Calculated properties

Formula, Symmetry, System, Method, Volume [Å³ per atom]
orthorhombic InPd₂Pt₃, Fddd, under an applied pressure of 10 GPa, DFT-PBEsol, 14.8
triclinic AlBrI₂, P1̄, under an applied pressure of 4 GPa, HSE06+D3, 31.3